First-principles data

Compound; Case; Method; Remark; Result
SiH3SiH2 adsorbed on the Mo(110) surface precovered with 10.7 × 10^14 O atoms/cm²; 1.12 nm² cell; r²SCAN+rVV10//rev-vdW-DF2; "the same calculation in rev-vdW-DF2 missed its lab check on clean surfaces; the layer rearranges into a higher form than its reference, and a lower one may exist; an adsorbed state may be short-lived; the layer has a lower arrangement that the search missed"; "ΔEf [SiH4(g)/H2(g) reference] -1.85 eV; E_ads − E_ads(clean surface), positive if weaker 0.62 eV"
the reaction Al(CH3)3* → Al(CH3)2* + CH3* on Al-terminated θ-CuAl2(001) precovered with 6.8 CH3 per nm²; 1.46 nm² cell; rev-vdW-DF2; "this method puts whole depositions too far uphill; the surface itself rearranges; the layer rearranges into a higher form than its reference, and a lower one may exist"; ΔE of reaction with adsorbates at infinite separation 0.57 eV
vitreous InGaZnO4; one He atom, at one cell's bottleneck, in a ring of 3 Ga, 2 In, 1 Zn and 6 O atoms, centred 1.22 Å from the nearest atom of the undisturbed glass, closest contact He to O 2.02 Å; transition-state theory on r²SCAN+rVV10; "not checked against measurements; a learned potential made the glass; bonds of the glass change; uncertain by an order of magnitude or more; a real film may be far more permeable"; "log_10 of the 25 °C dilute-gas permeability through that cell, expressed in mol s⁻¹ m⁻¹ Pa⁻¹ -39.3; log_10 of the 200 °C dilute-gas permeability through that cell, expressed in mol s⁻¹ m⁻¹ Pa⁻¹ -29.7; log_10 of the 400 °C dilute-gas permeability through that cell, expressed in mol s⁻¹ m⁻¹ Pa⁻¹ -24.9"
Ru(0001) with 4.0×10¹⁴ Cl/cm² on its terrace; etch step *RuO2Cl + *Cl → RuO2Cl2(g) (the Ru is an adatom, and takes Cl from the terrace), 1.01 nm² cell; r²SCAN+rVV10; "not checked against measurements; a structure isn't fully relaxed"; "reaction energy to the adsorbed product in its most stable configuration found 0.10 eV; product desorption energy, starting from its lowest-energy adsorption mode found 6.01 eV"